First-principles data

[r²SCAN+rVV10] orthorhombic NbB (111) deposited on rhombohedral InSe (0001) (remark: this method failed a lab check: work of separation): work of separation per unit area = 0.983 J/m^2
[r2SCAN] Ir3Ta on amorphous Al2O3 (remark: a learned potential made the glass; this method failed a lab check: effective work function on HfO₂): WF_eff = 4.76 eV
[r2SCAN] Hf3Co2Zn3 (space group P-62m): volume per atom = 16.1 Å³ per atom
[r²SCAN+rVV10] fcc Pt (100) deposited on delafossite CuCrO2 (1-102) (remark: this method failed a lab check: work of separation): work of separation per unit area = 2.01 J/m^2